Calculated properties

r2SCAN predicts that Na4Cu2Ti2S7Cl (P3m1) (far pair) (remark: doubtful: the cells may differ in a second way, such as a distortion that only some of them made, so their differences needn't come from the stated change) has an E$_{int}$ of the pair (< 0 for attraction) of -1.905 eV.